Calculated properties

At the r²SCAN+rVV10 level, monoclinic K1 S6 Sc3 Sn1 (space group P21/m) shows a computed Eg of 1.2 eV.

According to HSE06 hybrid DFT, triclinic CuSO4·H2O (space group P-1) has a computed Eg of 4.2 eV.